According to r2SCAN, CaPdF6 (R-3m) (remark: elastically unstable) has an elastic stiffness C11 of 42.3 GPa, an elastic stiffness C12 of 96.2 GPa, an elastic stiffness C13 of 57.2 GPa, an elastic stiffness C33 of 175 GPa, an elastic stiffness C44 of 21.2 GPa and an elastic stiffness C14 of 22.9 GPa.
According to r2SCAN+rVV10 shifted to the HSE06 gap, NpHI2 (Cm) has a long-wavelength refractive index of 2.26, an electronic part of the relative permittivity (εel) of 5.10, a n at 589 nm of 2.35, a long-wavelength Δn of 0.025, a birefringence value (Δn) at λ = 589 nm of 0.045 and an Abbe number of 15.
According to r2SCAN+rVV10, KNaHfBr₆ (P-31c) has a conduction-band effective mass parallel to the ab plane of 6.2 m₀ and an electron effective mass along the c axis of 14 m₀.
At the r2SCAN+rVV10 level, KReCl₆ (F-43m) shows an optical reflectivity R at 450 nm of 24 %, an optical reflectivity R at 550 nm of 15 %, an optical reflectivity R at 633 nm of 13 % and an optical reflectivity R at 650 nm of 13 %.
At the r2SCAN level, Sc₄MgZn (P4/mmm) shows a modulus of rigidity (G) of 36.4 GPa, an elastic modulus (E) of 90.4 GPa, a Poisson's ratio of 0.24, a D_calc of 3.32 g/cm3, an inverse volume compressibility of 58.6 GPa and a universal elastic anisotropy (AU) of 1.9.
At the r2SCAN level, LiBa₂CuH₆ (Fm-3m) shows a principal EFG component Vzz at the Li site of 0.00 ×10²¹ V/m², a principal EFG component Vzz at the Ba site of 0.00 ×10²¹ V/m², a principal EFG component Vzz at the Cu site of 0.00 ×10²¹ V/m², a principal EFG component Vzz at the H site of 0.137 ×10²¹ V/m², an asymmetry parameter of the electric field gradient at H of 0.00 and a modulus of the hydrogen nuclear quadrupole coupling e²Qq/h of 0.0094 MHz.
At the r2SCAN level, KMnCrSe₃ (P2₁/m) shows a n(K 3p) per atom summed over filled states of 6.0, an occupied K 3p band centre relative to the VBM of -14.22 eV, a n(Mn 3d) per atom summed over filled states of 5.4, an occupied Mn 3d band centre relative to the VBM of -2.97 eV, a n(Cr 3d) per atom summed over filled states of 4.7 and an occupied Cr 3d band centre relative to the VBM of -2.14 eV.
According to r2SCAN, CaLa₂Pt₂ (P4/mbm) has an absorptive part of the interband relative permittivity at 3 eV of 11 and an absorptive part of the interband relative permittivity at 5 eV of 7.4.
At the r2SCAN+rVV10 level, Y₆NiBi₂ (P-62m) shows a saturation magnetisation μ_0M_s of 0.21 T and a P(EF) of 29 %.
According to r2SCAN+U, K3Sc2MoO6 (C2/m) has a principal EFG component Vzz at the Sc site of 2.98 ×10²¹ V/m², an asymmetry parameter of the electric field gradient at Sc of 0.01, a modulus of the scandium nuclear quadrupole coupling e²Qq/h of 15.9 MHz, a highest ν_NQR(Sc) of 3.40 MHz, a principal EFG component Vzz at the Mo site of 2.77 ×10²¹ V/m² and an asymmetry parameter of the electric field gradient at Mo of 0.04.
According to r2SCAN, Ba₂MgGa₄Ge₃ (P-4m2) has a Ga–Ge nearest-neighbor distance of 2.60 Å, a Mg–Ga nearest-neighbor distance of 2.75 Å and a Ba–Ga nearest-neighbor distance of 3.50 Å.
According to r2SCAN, Sc2Fe3Si (R-3m) has an average QTAIM charge of Sc of 1.45 e, an average QTAIM charge of Fe of -0.64 e and an average QTAIM charge of Si of -1.00 e.